Calculated properties

Formula, Space group, Case, Functional, Remark, Result
tetragonal Mn2Fe2Ni3, "I4mm, no. 107", "Pt_Ni center (next to 4 Fe, 4 Mn and 4 Ni), 16.7% Pt doping", DFT-r2SCAN, doubtful: it relaxed to a cell whose proportions differ from the given one's by over 8%, average DOS within approximately ±0.4 eV of the Fermi level 0.706 states/eV per atom; spin polarization near the Fermi level -59.93 %; total magnetic moment per cell 31.04 μB; largest atomic spin magnetic moment 3.802 μB
tetragonal MgPt9Al2, "P4/mmm, no. 123", "V_Al[0] center, periodic cell with 48 atoms", r²SCAN+SOC, -, average DOS within approximately ±0.4 eV of the Fermi level 0.681 states/eV per atom
BaZnBiSb, C2/m, -, DFT-HSE06, -, average DOS within approximately ±0.4 eV of the Fermi level 0.162 states/eV per atom
orthorhombic Ba2Pt5Au5, "Pmmm, no. 47", -, DFT-HSE06, -, average DOS within approximately ±0.4 eV of the Fermi level 0.310 states/eV per atom